Q: What does PBEsol give for Hf3NbO8 (space group I-42m) (remark: doubtful)?
A: The DOS near E_F (about ±0.4 eV) is 0.336 states/eV per atom.

Experimentally, Mg2Pb (Fm-3m) has a = 6.81 Å (cF12) and a density of 5.1 g/cm³ (antifluorite).
Task: estimate the r²SCAN result for antifluorite Mg2Pb.
Answer: unit-cell edge length a 6.821 Å, calculated density 5.355 g/cm^3 and mean nearest-neighbour distance 2.953 Å

Task: estimate the PET-OMat-S (machine-learned potential) result for Cu2V2O7 (space group C2/m) (shear strain of +3.38% between the [100] and [010] directions).
Answer: energy difference ΔE with respect to the unstrained lattice 0.440 meV/atom and shear stress 0.288 GPa

Task: estimate the r2SCAN0 result for GeSc2Se2Te2 (space group P1) (remark: doubtful: it includes the strain energy of another functional's geometry).
Answer: energy per atom referenced to the Imm2 atomic arrangement 27.88 meV/atom

Experiment gives BiSe (nevskite, P-3m1) a density of 8.31 g/cm³ (from X-ray cell).
Q: What does PBE+D3(BJ) give for BiSe (space group P2_1/c)?
A: The calculated density is 8.077 g/cm^3, the mean nearest-neighbour distance is 2.762 Å, the unit-cell edge length a is 5.856 Å, the b lattice parameter is 6.866 Å, the unit-cell parameter c is 8.296 Å and the conventional unit-cell parameter β is 134.8 degrees.

Task: estimate the LDA result for Ni3Pd (space group Pmmn) (ISPIN = 1) (remark: doubtful: it includes the strain energy of another functional's geometry).
Answer: total energy relative to the FM-initialised calculation 47.25 meV per Ni atom

Task: estimate the PW91 result for Ta2CN (space group C2/m).
Answer: DOS near E_F (about ±0.2 eV) 0.307 states/eV per atom

Q: What does PBE give for Sc2AlN3 (space group R3)?
A: The lowest ω_opt(Γ) (< 0 if imaginary) is 165.1 1/cm, the one-third of the trace of the high-frequency dielectric tensor is 6.489, the isotropically averaged refractive index n(λ → ∞) is 2.547 and the optical anisotropy Δn (n_e − n_o) is 0.121.

Task: estimate the PBEsol result for W3GaN (space group Pm-3m).
Answer: average volume per atom 13.6 Å^3/atom

Q: What does PBEsol give for OsNi2Si (space group Fm-3m)?
A: The lowest ω_opt(Γ) (< 0 if imaginary) is 166.3 1/cm.

Task: estimate the r²SCAN result for AgIn (space group P4/mmm) (+3% biaxial strain in (110), no Poisson relaxation).
Answer: mean nearest-neighbour distance 3.107 Å, minimum distance from In to its nearest neighbors 3.107 Å and first-shell In bond distance (max.) 3.153 Å

Q: What does rVV10 give for VReTe4 (space group P-6m2) (external pressure of 0.5 GPa)?
A: The magnetic moment is 0.17 Bohr magnetons per atom.

Q: What does LDA give for BaPbZr2O6 (space group Pmm2) (ε = +3% along [001], all other strain components zero)?
A: The theoretical energy band gap is 3.48 eV.

Task: estimate the HSE06@PBE result for K2S (space group Pnma) (using the Rb2S cell parameters).
Answer: theoretical energy band gap 2.99 eV

Q: What does LDA give for In2AlAsSb2 (space group Imm2) (external pressure of 1.5 GPa)?
A: The theoretical energy band gap is 0.25 eV.

Q: What does r²SCAN give for thenardite (Na2SO4) (space group Fddd) (-1.5% biaxial strain in the (001) plane)?
A: The energy difference ΔE with respect to the unstrained lattice is 2.403 meV/atom and the mean in-plane stress (negative in compression) is -1.787 GPa.